Simulation summary

At the PBEsol level, a neutral W antisite on the Mo site in WMoO6 (space group P4cc, tetragonal) (32-atom cell) (remark: doubtful: the cell's symmetry or starting geometry may have kept it from a lower structure) shows a mean radial shift ⟨Δr⟩ of the defect's first neighbours (negative if inward) of 0.010 Å and a maximum host-atom displacement Δr_max of 0.016 Å.

At the PBEsol level, a neutral vacancy on the Ga sublattice in In2GaN3 (space group Imm2, orthorhombic) (30-atom cell) shows a mean radial shift ⟨Δr⟩ of the defect's first neighbours (negative if inward) of 0.295 Å and a maximum host-atom displacement Δr_max of 0.405 Å.

According to PBEsol, a neutral In vacancy in InAlO3 (space group R32) (40-atom cell) has a mean radial shift ⟨Δr⟩ of the defect's first neighbours (negative if inward) of 0.133 Å and a maximum host-atom displacement Δr_max of 0.466 Å.

According to PBEsol, a neutral Ga antisite on the Cu site in CuGaI4 (space group I-4, tetragonal) (30-atom cell) has a mean radial shift ⟨Δr⟩ of the defect's first neighbours (negative if inward) of 0.491 Å and a maximum host-atom displacement Δr_max of 0.511 Å.

According to r²SCAN, a neutral O vacancy in ThSiO4 (space group I41/amd) (36-atom cell) has a mean radial shift ⟨Δr⟩ of the defect's first neighbours (negative if inward) of -0.178 Å and a maximum host-atom displacement Δr_max of 0.185 Å.

At the PBEsol level, a neutral vacancy on the W sublattice (next to 10 Si) in W2GeSi3 (space group Cmmm, orthorhombic) (24-atom cell) shows a mean radial shift ⟨Δr⟩ of the defect's first neighbours (negative if inward) of -0.060 Å and a maximum host-atom displacement Δr_max of 0.071 Å.

At the PBE level, a neutral Cu-on-Sb antisite in Cu2Co2AsSb (space group P4mm) (24-atom cell) shows a mean radial shift ⟨Δr⟩ of the defect's first neighbours (negative if inward) of -0.118 Å and a maximum host-atom displacement Δr_max of 0.256 Å.

According to PBE, a neutral vacancy on the Ga sublattice (site 4 of 4) in In2Ga4N3As3 (space group P3m1, trigonal) (36-atom cell) has a mean radial shift ⟨Δr⟩ of the defect's first neighbours (negative if inward) of 0.752 Å and a maximum host-atom displacement Δr_max of 0.759 Å.

According to r²SCAN, a neutral vacancy on the O sublattice in rock-salt MgO (54-atom cell) has a mean radial shift ⟨Δr⟩ of the defect's first neighbours (negative if inward) of 0.012 Å and a maximum host-atom displacement Δr_max of 0.012 Å.

At the PBEsol level, a neutral N antisite on the Al site in Al3GaN4 (space group Pm-3m, cubic) (32-atom cell) shows a mean radial shift ⟨Δr⟩ of the defect's first neighbours (negative if inward) of 0.056 Å and a maximum host-atom displacement Δr_max of 0.224 Å.

According to PBE, a neutral Ge antisite on the Li site in Li2SrHfGe2 (space group P-62m, hexagonal) (36-atom cell) has a mean radial shift ⟨Δr⟩ of the defect's first neighbours (negative if inward) of 0.039 Å and a maximum host-atom displacement Δr_max of 0.167 Å.

At the PBE level, a neutral vacancy on the Ru sublattice (site 3 of 5) in TiTaNb3Ru5 (space group Pm, monoclinic) (30-atom cell) shows a mean radial shift ⟨Δr⟩ of the defect's first neighbours (negative if inward) of -0.037 Å and a maximum host-atom displacement Δr_max of 0.117 Å.

At the r²SCAN level, a neutral Pd vacancy in LiPdGa2 (space group Fm-3m) (32-atom cell) shows a mean radial shift ⟨Δr⟩ of the defect's first neighbours (negative if inward) of -0.101 Å and a maximum host-atom displacement Δr_max of 0.101 Å.

According to PBEsol, a neutral Cu antisite on the Ge site in Cu3Ge (space group P-6m2, hexagonal) (36-atom cell) has a mean radial shift ⟨Δr⟩ of the defect's first neighbours (negative if inward) of -0.044 Å and a maximum host-atom displacement Δr_max of 0.074 Å.

At the r2SCAN+rVV10 level, a neutral Pt antisite on the S site (next to 1 Pt and 2 Sn) in SnPtS2Se2 (space group Pm, monoclinic) (24-atom cell) shows a mean radial shift ⟨Δr⟩ of the defect's first neighbours (negative if inward) of -0.135 Å and a maximum host-atom displacement Δr_max of 0.682 Å.

At the PBEsol level, a neutral vacancy on the Ge sublattice in Ge3N4 (space group I-43d, cubic) (28-atom cell) shows a mean radial shift ⟨Δr⟩ of the defect's first neighbours (negative if inward) of 0.011 Å and a maximum host-atom displacement Δr_max of 0.102 Å.

According to PBE, a neutral Te-on-Se antisite in Cd2Zn2SeTe3 (space group Pmm2) (32-atom cell) has a mean radial shift ⟨Δr⟩ of the defect's first neighbours (negative if inward) of 0.134 Å and a maximum host-atom displacement Δr_max of 0.139 Å.

At the LDA level, a neutral Se antisite on the S site (site 3 of 3) in Sn4S7Se (space group R3m, rhombohedral) (24-atom cell) shows a mean radial shift ⟨Δr⟩ of the defect's first neighbours (negative if inward) of 0.014 Å and a maximum host-atom displacement Δr_max of 0.021 Å.

At the PBE level, a neutral vacancy on the Mn sublattice in L12 MnPt3 (32-atom cell) shows a mean radial shift ⟨Δr⟩ of the defect's first neighbours (negative if inward) of -0.026 Å and a maximum host-atom displacement Δr_max of 0.026 Å.

At the PBEsol level, a neutral Au-on-Fe antisite (next to 8 Fe and 4 Pt) in Fe6PtAu (space group P4/mmm) (32-atom cell) shows a mean radial shift ⟨Δr⟩ of the defect's first neighbours (negative if inward) of 0.070 Å and a maximum host-atom displacement Δr_max of 0.127 Å.

At the PBE level, a neutral vacancy on the Zr sublattice in ZrTiPt2Si4 (space group Pm, monoclinic) (32-atom cell) shows a mean radial shift ⟨Δr⟩ of the defect's first neighbours (negative if inward) of -0.158 Å and a maximum host-atom displacement Δr_max of 0.551 Å.

According to PBEsol, a neutral Sb-on-Ga antisite in GaAl2P2Sb (space group P3m1) (24-atom cell) has a mean radial shift ⟨Δr⟩ of the defect's first neighbours (negative if inward) of 0.212 Å and a maximum host-atom displacement Δr_max of 0.272 Å.

According to PBE, a neutral vacancy on the Ti sublattice in ZrTiN2 (space group P4/mmm, tetragonal) (32-atom cell) has a mean radial shift ⟨Δr⟩ of the defect's first neighbours (negative if inward) of 0.125 Å and a maximum host-atom displacement Δr_max of 0.128 Å.

According to PBEsol, a neutral N vacancy (next to 1 Ge and 2 Si) in GeSi5N8 (space group I-4) (28-atom cell) has a mean radial shift ⟨Δr⟩ of the defect's first neighbours (negative if inward) of -0.092 Å and a maximum host-atom displacement Δr_max of 0.339 Å.

At the PBE level, a neutral vacancy on the N sublattice (site 1 of 2) in Ti5CN4 (space group R-3m, rhombohedral) (40-atom cell) shows a mean radial shift ⟨Δr⟩ of the defect's first neighbours (negative if inward) of 0.062 Å and a maximum host-atom displacement Δr_max of 0.068 Å.

At the PBEsol level, a neutral Cd vacancy in H2CdGeO4 (space group Pm) (32-atom cell) shows a mean radial shift ⟨Δr⟩ of the defect's first neighbours (negative if inward) of -0.077 Å and a maximum host-atom displacement Δr_max of 0.337 Å.

At the r²SCAN level, a neutral vacancy on the N sublattice (site 1 of 2) in Hf4CN3 (space group I4/mmm, tetragonal) (32-atom cell) shows a mean radial shift ⟨Δr⟩ of the defect's first neighbours (negative if inward) of 0.040 Å and a maximum host-atom displacement Δr_max of 0.049 Å.

According to PBEsol, a neutral vacancy on the Cd sublattice in CdAl4 (space group R-3m, rhombohedral) (35-atom cell) has a mean radial shift ⟨Δr⟩ of the defect's first neighbours (negative if inward) of -0.072 Å and a maximum host-atom displacement Δr_max of 0.086 Å.

At the PBE level, a neutral Si-on-Ni antisite in V2CoNiSi2 (space group P-4m2) (24-atom cell) shows a mean radial shift ⟨Δr⟩ of the defect's first neighbours (negative if inward) of 0.023 Å and a maximum host-atom displacement Δr_max of 0.048 Å.

According to PBE, a neutral Si-on-Sn antisite in SnSi3 (space group P3m1) (36-atom cell) has a mean radial shift ⟨Δr⟩ of the defect's first neighbours (negative if inward) of -0.178 Å and a maximum host-atom displacement Δr_max of 0.187 Å.

At the PBE+D3(BJ) level, a neutral S vacancy (next to 3 Mo) in TaMoS2Se2 (space group P3m1) (24-atom cell) shows a mean radial shift ⟨Δr⟩ of the defect's first neighbours (negative if inward) of -0.018 Å and a maximum host-atom displacement Δr_max of 0.072 Å.

According to r²SCAN, a neutral vacancy on the Pb sublattice in Sn3PbTe4 (space group Pm-3m, cubic) (32-atom cell) has a mean radial shift ⟨Δr⟩ of the defect's first neighbours (negative if inward) of -0.040 Å and a maximum host-atom displacement Δr_max of 0.061 Å.